First-principles data

At the r2SCAN ΔSCF on r2SCAN+rVV10 geometries level, an N atom (in C12H29N3Ta; bonded to 2 C and Ta) of the adsorbed product of the step Ta(NtBu)(NEt2)3 → Ta(NtBu)(NEt2)2* + NEt2* on bare TiN(100) (coverage 0.86 per nm²) (remark: its lab check passed, but had no case like this; the product may have lower forms) shows an initial-state part of BE(N 1s) − BE(substrate N 1s) of 0.90 eV.

According to PBEsol ΔSCF on HSE06 geometries, an N atom (bonded to 1 Si at 1.77 Å and 3 Ga at 1.94 to 2.00 Å; bonded to the added Si; 1.5 Å into the GaN from the interface at the Ga face (0001) of GaN) at a Ga dangling bond (backed by three N) with Si in place of the Ga (charge +1; spin moment 1 μB; 0.8 Å into the GaN from the interface at the Ga face (0001) of GaN) in a stack of SiO2 on polar-face GaN (remark: atoms' shifts narrowly missed their lab check; one small model of the interface) has a ΔEB^initial(N 1s) vs. the same atom without the defect of 0.97 eV and a N 1s chemical shift due to final-state effects, relative to the same atom in the defect-free system of 0.01 eV.